Computed values

r2SCAN+rVV10//rev-vdW-DF2 predicts that the reaction AlH3(N(CH3)3)* → AlH2(N(CH3)3)* + H* on Mo(110) (remark: the same calculation in rev-vdW-DF2 missed its lab check; it probably has a faster way to split) has a barrier height from the adsorbed reactant to the transition state of 0.07 eV and an apparent activation barrier, referenced to the gas-phase reactant of -3.88 eV.
optB88-vdW//rev-vdW-DF2 predicts that breakdown of CH2C(O)CHC(C)O already adsorbed on ruthenium (0001) into CH2C(CH)O* and CCO* (remark: the same calculation in rev-vdW-DF2 missed its lab check) has a barrier height from the adsorbed reactant to the transition state of 0.91 eV.